formula & space group & functional & result \\
\hline
SrMgBiF & P4/nmm & r2SCAN shifted to the HSE06 gap + SOC & refractive index at long wavelengths 2.87; electronic permittivity 8.23; refractive index at 589 nm 3.45; birefringence at long wavelengths 0.177; birefringence at 589 nm 0.421; onset of direct absorption at 1 per μm 1.56 eV \\
RbNbMoO6 & P3 & DFT (r2SCAN) & calculated band gap 3.6 eV \\
HfV$_4$Ru$_5$ & P4/mmm & DFT (r2SCAN) & states at Fermi level with spin-orbit coupling 0.92 per eV per atom; cohesive energy with spin-orbit coupling 5.87 eV/atom \\
Zr$_3$VTe$_8$ & C2/m & r2SCAN+rVV10 & nearest neighbours (V–Te) 2.80 Å; nearest neighbours (Zr–Te) 2.89 Å \\